First-principles data

| compound | space group | functional | CIELAB lightness L* | a* | CIE b* | colour coordinate C* (CIELAB) |
|---|---|---|---|---|---|---|
| Zr2PtGa2 | P4/mbm | r2SCAN | 76 | -1 | -1 | 2 |
| CuAuSi | F$\bar{4}$3m | r2SCAN | 94 | -8 | 47 | 48 |
| ZrIrPdSn | F$\bar{4}$3m | r2SCAN | 74 | -1 | 4 | 4 |
| Mg$_2$Rh$_9$Zn | P4/mmm | r2SCAN | 89 | 2 | 2 | 3 |
| LiBa$_2$Pd$_4$Bi$_3$ | P$\bar{4}$m2 | r²SCAN+rVV10 | 72 | 4 | 6 | 7 |
| Ni$_2$S | C2/c | r2SCAN | 77 | -3 | 6 | 7 |
| Sc$_4$AuGaO | Cmcm | r2SCAN | 77 | 0.00 | 6 | 6 |
| Sc$_2$Hf$_5$Zr$_4$ | C2/m | r2SCAN | 78 | 2 | 7 | 7 |
| hexagonal HoCo3B2 | P6/mmm, hexagonal | r2SCAN | 77 | 1 | 4 | 4 |
| TiRhCuGa | F$\bar{4}$3m | r2SCAN | 76 | 3 | 4 | 5 |
| V2CoRh3 | Cmmm | r2SCAN | 86 | 1 | 0.00 | 1 |
| ScMg4Rh5 | P4/mmm | r2SCAN | 78 | 1 | 5 | 5 |
| Ba$_2$Zn$_3$Ga | Cm | r2SCAN | 76 | 3 | 2 | 4 |
| NiZn7 | Fm-3m | r2SCAN | 85 | 5 | 2 | 6 |
| CaInGaBi | Pmmm | r²SCAN+rVV10 | 88 | 0.00 | 3 | 3 |
| Mg2Rh3Sb | P-3m1 | r2SCAN | 76 | -2 | 2 | 3 |
| Mo$_2$Rh$_5$Pt$_5$ | C2/m | r2SCAN | 89 | 0.00 | 1 | 1 |
| Mn2RhZn | F-43m | r2SCAN | 78 | 0.00 | -1 | 1 |
| MgGa2Al2 | I4/mmm | r2SCAN | 86 | -6 | -5 | 8 |
| Y$_3$Au$_4$Al$_2$ | C2/m | r2SCAN | 79 | 1 | 10 | 10 |
| Cu$_5$Ga$_6$ | Immm | r2SCAN | 92 | -1 | 0.00 | 1 |
| Sc$_3$Pt$_4$Zn | P4/mmm | r2SCAN | 72 | 6 | 1 | 6 |
| Ni7Ge3 | C2/m | r2SCAN | 80 | 0.00 | 8 | 8 |
| PdPt$_2$B | Cmcm | r2SCAN | 81 | 2 | 6 | 6 |